## trigonal Na2PtC6N6 in P-31m
hybrid DFT (HSE06) results
atomic volume: 17.4 Å³ per atom

## orthorhombic MgAsP in Pna21
DFT-PBEsol results
effective mass of electrons: 0.48 mₑ

## BeCo2Si in P4/mmm
DFT-PBEsol results
remark: without LO-TO splitting
highest-frequency Γ mode without LO–TO splitting: 518 cm-1

## cubic Ir7Ni in Fm-3m
DFT (r2SCAN) results
computed band gap: 0.00 eV

## monoclinic CH4As2Te in P21/c
rVV10 results
Hill shear modulus: 3.14 GPa
polycrystalline Young's modulus (Hill): 8.36 GPa
νH: 0.331

## trigonal W2VSnTe8 in P3m1
r2SCAN+rVV10 results
net magnetic moment μ: 0.11 μB/atom

## Cu2HgZrS2Te2 in C2
hybrid DFT (HSE06) results
length of lattice vector a: 13.15 Å
b: 5.906 Å
c lattice constant: 5.921 Å
volumetric mass density: 5.942 g/cm^3
mean nearest-neighbor separation: 2.460 Å
conventional unit cell angle β: 116.2 degrees

## tetragonal InAl4PSb4 in I-4
WC results
remark: doubtful: it includes the strain energy of another functional's geometry
formation energy: -0.20 eV/atom

## tetragonal BaTi2ZrO6 in P4/mmm
DFT (r2SCAN) results
atomic volume: 11.9 Å³ per atom

## monoclinic VSn2TaTe7Se in Pm, at a pressure of 2 GPa
vdW-DF2 results
atomic volume: 32.1 Å³ per atom

## monoclinic Rb3NaAu2Bi2 in Pm
DFT-PBEsol results
effective mass of electrons: 0.25 mₑ

## Ag6AsPO8 in R3, -1.5% biaxial strain in the (10-10) plane
DFT-PBEsol results
computed band gap: 0.41 eV

## monoclinic Ru4CoIr7 in C2
rev-vdW-DF2 results
computed band gap: 0.00 eV

## triclinic C6H6N2O2Te in P-1, at a pressure of 1 GPa
HSE06+D3(BJ) results
effective mass of electrons: 2.07 mₑ

## hexagonal Ti4PbSiC2 in P-6m2
DFT (r2SCAN) results
atomic volume: 14.2 Å³ per atom

## Zr6CrAs2 in P-62m, at 15 GPa
MS2 results
near-Fermi-level density of states (DOS, window half-width ≈ 0.2 eV): 0.712 states/eV per atom

## tetragonal LuCuP2 in P4/nmm
DFT (r2SCAN) results
length of lattice vector a: 3.659 Å
c lattice constant: 9.562 Å
volumetric mass density: 7.796 g/cm^3
mean nearest-neighbor separation: 2.537 Å

## tetragonal Mg4Ta2Pd3Ir3 in P4/mmm
PET-OMat-S (machine-learned potential) results
K0: 130 GPa

## orthorhombic Ti2Tl3 in Fdd2
DFT-PBEsol results
formation energy: 0.14 eV/atom

## trigonal Pd2AsTe3 in P-3m1
MACE-MPA-0 (machine-learned potential) results
formation energy: -0.26 eV/atom

## monoclinic MnWCo3 in Cc
DFT-PBEsol results
volumetric mass density: 12.04 g/cm^3
mean nearest-neighbor separation: 2.410 Å
length of lattice vector a: 4.467 Å
b: 8.524 Å
c lattice constant: 6.423 Å
conventional unit cell angle β: 110.3 degrees

## tetragonal HgCoC4N4Se4 in I-4, (001) in-plane biaxial strain of -0.8%
hybrid DFT (HSE06) results
net magnetic moment μ: 0.21 μB/atom

## monoclinic K7Au5Sb4O16 in P2, using the K7Ag5Sb4O16 cell parameters
DFT-PBEsol results
direction-averaged hole mass mh (harmonic mean): 2.284 mₑ

## In6AlGaPtO8 in F-43m
DFT (r2SCAN) results
atomic volume: 14.7 Å³ per atom

## trigonal CoCu2 in P-3m1, (0001) in-plane biaxial strain of -3%
DFT-PBEsol results
atomic volume: 10.6 Å³ per atom

## hexagonal HfPtGe in P-62m
PET-MAD-S 1.6 (machine-learned potential) results
atomic volume: 17.0 Å³ per atom

## trigonal Zr3SSe3Te2 in P3m1
DFT (LDA) results
remark: doubtful: it includes the strain energy of another functional's geometry
formation energy: -1.24 eV/atom

## La2FeCoO6 in R-3, -0.75% uniaxial strain along [0001]
B3PW91 results
largest atomic spin magnetic moment: 4.071 Bohr magnetons

## tetragonal Al5PAs2Sb2 in I-4m2
DFT-PBEsol results
remark: without LO-TO splitting
highest-frequency Γ mode without LO–TO splitting: 398 cm-1

## LaCoAuGa2 in P4/nmm
DFT (r2SCAN) results
atomic volume: 18.9 Å³ per atom

## monoclinic Sn2Ge2SeSTe2 in Pm, at a pressure of 3 GPa
hybrid DFT (HSE06) results
length of lattice vector a: 7.119 Å
b: 4.110 Å
c lattice constant: 7.317 Å
volumetric mass density: 6.142 g/cm^3
mean nearest-neighbor separation: 2.767 Å
shortest Se nearest-neighbour distance: 2.819 Å

## tetragonal Lu2IrCo in P4/mmm
revTPSS results
remark: doubtful: the cell may not be fully relaxed
near-Fermi-level density of states (DOS, window half-width ≈ 0.2 eV): 0.348 states/eV per atom
Fermi velocity averaged over the Fermi surface: 6.352 10⁵ m/s
spin polarization ratio near the Fermi energy: 29.49 %
largest atomic spin magnetic moment: 0.694 Bohr magnetons